First-principles data

We ran r²SCAN+rVV10 on Ba4 P1 (space group Fdd2, orthorhombic) and found that its bulk modulus K is 13 GPa.